Computed values

Compound  Case  Method  Remark  Activation energy difference relative to bulk diffusion, along the easiest direction [eV]  Activation enthalpy of s·δ·Dgb relative to volume diffusion, lowest-energy direction [eV]
O diffusion along the coincidence interface of Mo(110) with N-terminated wurtzite AlN(000-1)  surface cell ratio 6:5, misorientation 19.5°, ε1 = 1.4% and ε2 = -0.6% in AlN  RPBE  the same calculation in r2SCAN missed its lab check; an idealized interface; the path in the bulk is nearly flat, and its top is unsure  2.06  -0.36